Simulation summary

According to optB88-vdW//PBE0-D3(BJ), the gas-phase reaction BF3 → BF2 + F (remark: not checked against measurements) has a reaction enthalpy at 298 K of 703.9 kJ/mol. According to PBEsol + a Boltzmann size-effect model, orthorhombic MoPt<sub>2</sub> (space group Immm, No. 71) ((101) single crystal, in-plane transport perpendicular to [010], fully diffuse surface scattering (p = 0)) (remark: not checked against measurements; its bulk resistivity comes from a calculation that missed its lab check; the lattice has imaginary phonons at 295 K in one or more functionals) has a thin-film resistivity at 295 K (5 nm thick) of 41.1 μΩ cm, a thin-film resistivity at 295 K (10 nm thick) of 32.0 μΩ cm and a thin-film resistivity at 295 K (20 nm thick) of 27.5 μΩ cm. At the HSE06 + Boltzmann transport with a constant relaxation time level, orthorhombic Y<sub>2</sub>Ir<sub>3</sub>Si<sub>5</sub> (space group Ibam, No. 72) (r2SCAN-optimized geometry with lattice parameters c < a < b) (remark: the same calculation in r2SCAN missed its lab check on Hall coefficients for a constant mean free path) shows an ordinary weak-field Hall coefficient at 295 K (negative if electron-like) (field along a) of 6.51 ×10⁻¹⁰ m³/C, an ordinary weak-field Hall coefficient at 295 K (negative if electron-like) (field along b) of -4.72 ×10⁻¹⁰ m³/C, an ordinary weak-field Hall coefficient at 295 K (negative if electron-like) (field along c) of 10.1 ×10⁻¹⁰ m³/C and an ordinary weak-field Hall coefficient at 295 K (negative if electron-like) (averaged over directions) of 3.98 ×10⁻¹⁰ m³/C. According to r2SCAN-D4//ωB97X-D3(BJ), the electron-induced cleavage of a free TiF<sub>2</sub>(NH<sub>3</sub>) molecule into neutral TiF<sub>2</sub>, the NH<sub>3</sub>⁺ fragment ion and 2 outgoing electrons (remark: not checked against measurements) has a thermochemical threshold energy at 0 K of 11.11 eV. According to ωB97M-V//ωB97X-D3(BJ), gaseous Ag(CO) (name: carbonylsilver) has a Ag 5s share of the extra electron's orbital in the fragmented anion of 96 % and a root-mean-square radius of the extra electron's orbital in the fragmented anion of 2.3 Å. At the r2SCAN+rVV10 level, tetragonal (P42/nmc) HfO2 with Al on 12.5% of the cation sites and compensating vacancies on 3.12% of the O sites, with the dopants clustered on neighbouring sites (unstrained Hf<sub>28</sub>Al<sub>4</sub>O<sub>62</sub> supercell) (remark: not checked against measurements; the tetragonal cell is distorted, and is tetragonal only on average) shows a Hill bulk modulus of 164 GPa and a Hill shear modulus of 65 GPa. According to rev-vdW-DF2//r2SCAN+rVV10, the reaction SiH2Cl2(g) → SiH2Cl* + Cl* (dissociative adsorption) at the two atoms of one dimer (bare Si and bare Si) on otherwise H-covered Si(001)-2×1, with one Ge atom just under the site (2.36 nm² cell) (remark: r2SCAN+rVV10 missed its lab check on barriers) has an activation barrier (from the adsorbed state) of 0.09 eV, a transition-state energy (relative to the separated reactants) of -0.30 eV, a reverse barrier of 1.93 eV and an overall barrier (largest rise from any state to a later one) of 0.09 eV. According to r²SCAN, the nitrogen-carbon pair (N<sub>O</sub>–C<sub>Si</sub>) in α-quartz SiO<sub>2</sub> (charge -1, C1 symmetry, atom: the defect's N, with 1 C and 1 Si as neighbours) (remark: the structure may be metastable in r2SCAN) has an on-site force constant (stiffest axis, with all other atoms held) of 77.5 eV/Å², an on-site force constant (middle axis, with all other atoms held) of 15.4 eV/Å² and an on-site force constant (softest axis, with all other atoms held) of 8.32 eV/Å². According to harmonic transition-state theory on rev-vdW-DF2, the reaction Al(N(CH3)2)2Br* → Al(N(CH3)2)2* + Br* on Al-terminated Al3Ta(110) (remark: this method missed its lab check on barriers) has a log10 of the forward rate constant in s⁻¹ (200 °C) of 7.7, a log10 of the forward rate constant in s⁻¹ (300 °C) of 8.6, a log10 of the forward rate constant in s⁻¹ (400 °C) of 9.3, a log10 of the backward rate constant in s⁻¹ (300 °C, per site at unit coverages) of 12.1 and a log10 of the reaction probability per collision from the gas (300 °C) of 0.0. According to DD-RSH-CAM, a fluorine-for-oxygen substitution (F<sub>O</sub>) in monoclinic ordered Hf<sub>0.5</sub>Zr<sub>0.5</sub>O<sub>2</sub> (space group P2<sub>1</sub>, No. 4) (ordered alloy, substitution at a 2a site surrounded by 2 zirconium, 1 hafnium and 1 oxygen atoms, on average 2.21 Å away) (remark: a charge may not be stable; this method missed its lab check) has a transition level above valence band (+1/0) of 5.93 eV and a transition level below conduction band (+1/0) of 0.81 eV. According to one-shot HSE06 on r2SCAN+rVV10 orbitals and geometries, a free-standing (110) film of 2 cation layers cut from rutile (P42/mnm) TiO2 (bare) (remark: not checked against measurements) has a surface energy (mean of both faces) of 0.37 J/m². According to rev-vdW-DF2, bare WC(0001), ending in W has a work function of 5.11 eV. According to transition-state theory on HSE06-D3(BJ)//r2SCAN+rVV10, the reaction NH3(g) → NH2* + H* (dissociative adsorption) at the two atoms of one dimer (bare Si and bare Si) on clean Si(001)-2×1 (2.36 nm² cell) (remark: r2SCAN+rVV10 missed its lab check on barriers) has a log10 of the rate of crossing the barrier in s⁻¹ (from the gas at 1 Torr, per free site, 1000 °C) of 4.7, a log10 of the rate constant of crossing the barrier in s⁻¹ (from the adsorbed state, 400 °C) of 5.5, a log10 of the rate constant of crossing the barrier in s⁻¹ (from the adsorbed state, 600 °C) of 7.2, a log10 of the rate constant of crossing the barrier in s⁻¹ (from the adsorbed state, 800 °C) of 8.3 and a log10 of the rate constant of crossing the barrier in s⁻¹ (from the adsorbed state, 1000 °C) of 9.0. According to r2SCAN on HSE06 geometries, a manganese-for-indium substitution (Mn<sub>In</sub>) in bixbyite In<sub>2</sub>O<sub>3</sub> (space group Ia-3, No. 206) (charge 0, spin 2, on the In site with 6 O at a mean 2.19 Å, about C2 symmetry, nucleus: In with 6 O at 2.16 to 2.24 Å, 3.75 Å from the atom with the most spin, mean of 2 alike) (remark: the isotropic part lacks core polarization) has an isotropic ¹¹⁵In hyperfine coupling a of 13.1 MHz and an axial ¹¹⁵In hyperfine coupling b (A∥ = a + 2b) of 0.55 MHz. At the binary-encounter-Bethe (BEB) theory on Hartree-Fock orbitals with an ωB97M-V threshold level, gaseous NBr3 (name: nitrogen tribromide) (remark: not checked against measurements) shows a peak total electron-impact ionization cross section of 13.2 Å² and an electron energy at the peak of the ionization cross section of 66 eV. According to scalar-relativistic Hartree-Fock, a free pair of neutral rhodium and barium atoms (lowest electronic state found, unrestricted calculation) (remark: unlike r2SCAN's) has a net number of unpaired spins (0.6 Å apart) of 5. At the rev-vdW-DF2//r2SCAN+rVV10 level, the reaction La* + 3 F* + 2 H2(g) → La vacancy + LaH2F(g) + 2 HF(g) at a top La atom (originally bonded to 9 F) on LaF<sub>3</sub> surface with (0001) orientation (1.33 nm² surface cell) (remark: r2SCAN+rVV10 missed its lab check on which materials etch) shows an overall reaction energy per atom removed of 10.37 eV. At the scalar-relativistic r2SCAN level, a free pair of neutral scandium and ruthenium atoms (lowest electronic state found, unrestricted calculation) shows a net number of unpaired spins (0.25 Å apart) of 1, a net number of unpaired spins (0.3 Å apart) of 1, a net number of unpaired spins (0.35 Å apart) of 3, a net number of unpaired spins (0.4 Å apart) of 3, a net number of unpaired spins (0.45 Å apart) of 1 and a net number of unpaired spins (0.5 Å apart) of 1. At the r²SCAN level, an O atom (bonded to 2 In, 1 Ga and 1 Zn; 3.98 Å from the defect) at interstitial H (charge +1; as a hydroxyl; nearest metals Zn at 2.4 Å, Zn at 2.5 Å, In at 2.7 Å, Ga at 2.7 Å and Zn at 2.8 Å) in non-crystalline InGaZnO<sub>4</sub> formed by cooling at 3 kelvin per picosecond (remark: not checked against measurements; a learned potential made the glass; includes a lasting rearrangement of the glass; without the cell's charged background, about 0.2 eV higher per unit of positive charge; with the core hole its sign may differ) shows an initial-state O 1s binding-energy shift (relative to its element's mean in the defect-free film) of 0.63 eV and an initial-state O 1s binding-energy shift (relative to the same atom without the defect) of 0.41 eV. According to CCSD(T)//PBE0-D3(BJ), the gas-phase reaction AlH2(CF3) → AlH2 + CF3 (remark: not checked against measurements) has a bond dissociation enthalpy at 298 K of 331.6 kJ/mol. At the r2SCAN on HSE06 geometries level, iron at an interstitial site (Fe<sub>i</sub>) in 4H-SiC (4H polytype, charge 0, spin 1, about C3v symmetry, nucleus: C with 1 Fe at 1.83 Å and 4 Si at 1.84 to 2.05 Å, 1.83 Å from the atom with the most spin) shows a net spin on the atom (in its Voronoi cell) of 0.267 electrons. According to r²SCAN, a free-standing [100] nanowire (d = 0.43 nm) of cubic Rh (space group Fm-3m, No. 225) (4-atom repeat unit, axial transport at 300 K) (remark: not checked against measurements; magnetic here, unlike the bulk, perhaps spuriously) has a ballistic conductance (Fermi level shifted by -0.2 eV) of 3.30 G₀, a ballistic conductance (Fermi level shifted by -0.1 eV) of 3.44 G₀, a ballistic conductance (Fermi level shifted by +0.1 eV) of 4.04 G₀ and a ballistic conductance (Fermi level shifted by +0.2 eV) of 3.84 G₀. According to rev-vdW-DF2//r2SCAN+rVV10, the reaction MoOCl4 → MoOCl3* + Cl* at a full inhibitor layer of butanal (bound by butanal → C4H7O* + ½ H2; 5.9 per nm²), less one molecule per cell, on bare molybdenum(110) (1.54 nm² supercell) (remark: not checked against measurements; from a constrained structure, not a true saddle; the top may be a constrained point on the way into the layer) has a transition-state energy (relative to the separated reactants) of -0.78 eV. According to transition-state theory on rev-vdW-DF2//r2SCAN+rVV10 (no better than guessing on published processes), the initial uptake of tricarbonyl(trimethylenemethane)ruthenium after the inhibitor aniline (100 Pa; a full layer wherever it stays) on clean Ru(0001) vs. β-Si<sub>3</sub>N<sub>4</sub>(0001) (6.0 OH/nm², 6.0 NH/nm²) (precursor gas at 10 Pa) (remark: this method missed its lab check on sticking probabilities; first steps on ideal surfaces, not a film's selectivity; the limits are for a further step that takes 1 s or no time; the slab has a lower form; this approach missed its lab check on selectivity; uptake on Ru(0001) may be too high; uptake on hydroxylated Si3N4 may be too low) has a lower limit of log10 of the uptake rate on Ru(0001) over that on hydroxylated Si3N4 (250 °C) of 13.0, a lower limit of log10 of the uptake rate on Ru(0001) over that on hydroxylated Si3N4 (350 °C) of 11.6, a upper limit of log10 of the uptake rate on Ru(0001) over that on hydroxylated Si3N4 (250 °C) of 15.4 and a upper limit of log10 of the uptake rate on Ru(0001) over that on hydroxylated Si3N4 (350 °C) of 14.6. At the r2SCAN+rVV10 level, antipolar orthorhombic Pbca ZrO<sub>2</sub> with 4.69% uncompensated O vacancies on the O sites (unstrained Zr<sub>32</sub>O<sub>61</sub> supercell) shows an effective coordination number of Zr of 6.5, a mean bond length of Zr of 2.144 Å, an effective coordination number of O of 3.4 and a mean bond length of O of 2.142 Å. At the binary-encounter-Bethe (BEB) theory on Hartree-Fock orbitals with an ωB97M-V threshold level, gaseous AuO (name: gold monoxide) (remark: not checked against measurements; Hartree-Fock's electronic state may differ from DFT's) shows a total electron-impact ionization cross section at 10 eV of 0.0119 Å², a total electron-impact ionization cross section at 12 eV of 0.199 Å², a total electron-impact ionization cross section at 15 eV of 0.876 Å², a total electron-impact ionization cross section at 20 eV of 2.43 Å², a total electron-impact ionization cross section at 30 eV of 4.60 Å² and a total electron-impact ionization cross section at 50 eV of 6.48 Å². According to HSE06 on r2SCAN geometries, a Zn atom (bonded to 4 O; 3.26 Å from the defect) at an O vacancy (charge +2; the missing O was bonded to 2 In and 1 Zn; nearest metals In at 2.0 Å, In at 2.1 Å, Zn at 2.8 Å, Zn at 3.3 Å and Zn at 3.5 Å) in In-Zn-O in the amorphous phase (In:Zn at. ratio 1:1) (remark: such values missed their lab check; a learned potential made the glass; the sign means little, as η is near 1) has a quadrupole coupling C_Q of ⁶⁷Zn of -18.3 MHz. At the harmonic transition-state theory on optB88-vdW//rev-vdW-DF2 level, the reaction CH2OH* → HCHO* + H* on Al/Ni-terminated NiAl(110) (remark: the same calculation in rev-vdW-DF2 missed its lab check on barriers) shows a log10 of the forward rate constant in s⁻¹ (200 °C) of 8.8, a log10 of the forward rate constant in s⁻¹ (300 °C) of 9.5, a log10 of the forward rate constant in s⁻¹ (400 °C) of 10.0 and a log10 of the backward rate constant in s⁻¹ (300 °C, per site at unit coverages) of 4.4. According to r2SCAN-D4//ωB97X-D3(BJ), dissociative electron attachment to gas-phase AlO(OH) forming OH⁻ and AlO (remark: not checked against measurements) has a thermochemical threshold energy at 0 K of 3.00 eV. According to rev-vdW-DF2, SiH<sub>2</sub>N(C(CH<sub>3</sub>)(NCH<sub>3</sub>))(CH<sub>3</sub>) adsorbed on a nickel/silicon-terminated NiSi(111) slab has a N-Si bond length within the adsorbate of 1.90 Å and a Si-H bond length within the adsorbate of 1.50 Å. According to scalar-relativistic r2SCAN, a free pair of neutral technetium and lead atoms (lowest electronic state found, unrestricted calculation) has a net number of unpaired spins (0.9 Å apart) of 1, a net number of unpaired spins (1 Å apart) of 1, a net number of unpaired spins (1.1 Å apart) of 1, a net number of unpaired spins (1.2 Å apart) of 1, a net number of unpaired spins (1.3 Å apart) of 1 and a net number of unpaired spins (1.4 Å apart) of 1. At the r2SCAN+rVV10 level, pristine monolayer hexagonal BN (h-BN), free-standing, with a single niobium atom on it (at its adsorption site) (remark: this method missed its lab check) shows a distance from the sheet's mid-plane of 2.37 Å.